crystal; space group; case; theory; remark; result
hydroxylated α-cristobalite SiO2(101) (single silanols, 4.9 OH/nm²); -; "band of the torsion of CH3 bonded to N (mixed with the skeletal bend at N bonded to two C and Si; one mode per cell) at the reacting site after the step Hf-O-H* + SiH(NMe2)3 → Hf-O-SiH(NMe2)2* + HNMe2 (earlier: HfCl4 binds at O-H and loses Cl as HCl, then H2O replaces the grafted group's Cl with OH, releasing HCl (three times)), 1.6 nm² cell"; DFT-PBEsol; "such values missed their lab check in r2SCAN+rVV10; the product may have lower forms"; harmonic frequency ω 275 cm^-1
clean Ge(111)-2×2 with adatoms; -; "reaction Si2Cl6(g) → SiCl3* + SiCl3* (dissociative adsorption; SiCl3 goes to the Ge rest atom and SiCl3 to the Ge adatom) at an adatom and the nearest rest atom (bare Ge and bare Ge), 1.66 nm² cell"; HSE06-D3(BJ)//r²SCAN+rVV10; not checked against measurements; "adsorption energy of the reactant before it reacts (negative values mean binding) -0.73 eV; reaction energy ΔE, separated reactants → product -2.13 eV"
V_O–N pair near the amorphous SiO2/β-Ga2O3(-201) heterointerface; -; 1.0 Å into the β-Ga2O3 from interface 1; DFT-r2SCAN; "one site in one model; the passivant doesn't stay bonded at the defect; includes a wider rearrangement of the stack; the same calculation in HSE06 missed its lab check"; "(+5/+4) defect level above EV of β-Ga2O3 0.51 eV; (+4/-1) defect level above EV of β-Ga2O3 0.96 eV"
an extra Cl atom in amorphous Ta75Si25; -; mean over cells, most stable site half filled in equilibrium with ideal Cl2 gas; PBEsol on rescaled r²SCAN geometries; "not checked against measurements; a most stable site has a host atom moved to another place, and a lower one may have been missed; the glass itself settled at a site, which makes this unsure; a learned potential made the glass"; "lg(p_gas/bar) at 25 °C 26.1; lg(p_gas/bar) at 100 °C 22.8; lg(p_gas/bar) at 400 °C 16.8"
H2O* → OH* + H* on Ru(0001) precovered with 2.9 CH2CHCH2/nm²; -; 1.02 nm² cell; r²SCAN+rVV10//rev-vdW-DF2; not checked against measurements; surface reaction energy ΔE, each adsorbate in its own cell -0.73 eV
HfO2/GaN(0001) interface with a nearby oxygen vacancy; -; 0.8 Å into the amorphous HfO2 from interface 1, the Ga face, (0001), of GaN against HfO2, total charge +2, reaction: H in the O vacancy + H on a nearby anion → the vacancy + H2; HSE06 + transition-state theory with a kT/h prefactor; "one path at one site in one model; may include a change elsewhere in the stack; not checked against measurements"; "decadic logarithm of the ZPVE-corrected rate constant of the reverse reaction in s⁻¹ at 125 °C 9.5; decadic logarithm of the ZPVE-corrected rate constant of the reverse reaction in s⁻¹ at 400 °C 11.1"
single Zn adatom on monolayer h-BN; -; -; transition-state theory on r²SCAN+rVV10; "this method missed its lab check on barriers; a barrier under about 0.01 eV isn't resolved; the prefactor is assumed, and may be tenfold off; only a scale, as the barrier is under 3 kT"; "adatom hop rate per path along the easy diffusion direction at 25 °C 5.3e+12 s⁻¹; adatom hop rate per path along the easy diffusion direction at 100 °C 6.9e+12 s⁻¹; adatom hop rate per path along the easy diffusion direction at 250 °C 1e+13 s⁻¹; adatom hop rate per path along the easy diffusion direction at 400 °C 1.3e+13 s⁻¹"
•Ge≡Ge3 defect near the SiO2/Ge(001) interface; -; 1.1 Å into the Ge from interface 2, total charge +1, reaction: Ge-H + H on an anion → bare Ge + H2; DFT-r2SCAN; "one path at one site in one model; the reactants have a lower arrangement; r2SCAN's zero-point terms may not suit the hybrids; only H's modes are counted; not checked against measurements"; "zero-point energy correction to the forward activation energy, with hydrogen -0.125 eV; zero-point energy correction to the forward activation energy, with deuterium -0.089 eV; change in reverse barrier height due to zero-point energy, H case 0.059 eV; ΔZPE of the reverse barrier with deuterium 0.042 eV; change in reaction energy due to zero-point energy, for hydrogen -0.185 eV; difference in zero-point energy between products and reactants, with deuterium -0.131 eV"
MgZnO2 (Pmc21) with Zr on 12.5% of the Zn sites (2.6×10²¹ cm⁻³); -; ordered alloy, periodic array of neutral dopants, at the undoped r2SCAN lattice, no spin-orbit coupling; HSE06 on r²SCAN geometries; "not checked against measurements; the host is distorted throughout the cell; the valence band edge is ill-defined"; "computed average energy of the dopant-induced band in the gap above Ev 2.39 eV; computed E_min − E_VBM for the impurity band in the gap 1.86 eV; computed upper edge of the in-gap impurity band relative to the VBM 2.54 eV; occupied fraction of the impurity-derived gap states 100 %; Zr contribution to the impurity band in the band gap 2 %; contribution of the atoms neighboring Zr to the in-gap impurity band 2 %"
reaction AlH2(CH3)* → AlH2* + CH3* on Al/Cu-terminated η2-CuAl(001) (axes b < c < a); -; -; optB88-vdW//rev-vdW-DF2; this method puts whole depositions too far uphill; surface reaction energy ΔE, each adsorbate in its own cell 0.12 eV
otherwise clean InAs(001)-β2(2×4); -; "reaction H2(g) + Cl* → H* + HCl(g) (exchange with a surface group; the molecule's H atom bonds to the surface group's Cl atom, and the rest of the molecule stays on the surface) at a surface In atom at the trench's edge, a neighbouring As bears H, 2.96 nm² cell"; r²SCAN+rVV10; -; "ZPE correction to the activation barrier, relative to the adsorbed state -0.02 eV; ZPE correction to the transition state energy, referenced to the separated reactants 0.04 eV; change in the pre-reaction adsorption energy on including ZPE 0.06 eV; zero-point vibrational contribution to the energy of reaction, from isolated reactants to isolated products 0.04 eV"
W on Cu sites at the (211) twin boundary in θ-CuAl2; -; one solute atom per 0.74 nm²; DFT-PBEsol; not checked against measurements; impurity segregation energy at the most favourable site with respect to a substitutional lattice site in bulk CuAl2 (negative = exothermic) -0.61 eV
pristine Cu(111) surface; -; reaction TaCl5 → TaCl4* + Cl* (dissociative adsorption), 0.88 nm² cell; r²SCAN+rVV10; this method missed its lab check on barriers; "Ea from the adsorbed state 0.20 eV; apparent barrier referenced to separated reactants -1.41 eV; energy barrier of the reverse step 0.42 eV; overall energy barrier (largest rise from any state to a later one) 0.20 eV"
V_O near the HfO2/InP(001) interface (In-terminated InP); -; 3.3 Å into the amorphous HfO2 from interface 1, the upper cation-terminated (001) face of InP against HfO2, at a site bonded to 4 Hf; HISS; "one site in one model; shallow levels aren't counted; a lower structure may be missing"; equilibrium defect charge state across the full band gap of InP 2 e
Ta; Im-3m, #229; Cl_i at the 71° mixed 1/2⟨111⟩ dislocation, Burgers vector 1/2⟨111⟩, line along ⟨111⟩, glide plane (110), one defect per 8.5 Å of line; DFT-PBEsol; the same calculation in r2SCAN missed its lab check; Eb to the dislocation, positive if attractive 1.50 eV
B1 MgO; -; nickel on the magnesium site, charge -1, spin 1/2, about D2h symmetry, nucleus: Mg with 6 O at 1.99 to 2.12 Å, 4.23 Å from the atom with the most spin, mean of 2 alike; DD-PBE0 on HSE06 geometries; -; "²⁵Mg nuclear quadrupole coupling constant -5.86 MHz; spin density integrated over the atom's Voronoi cell 0.001 electrons"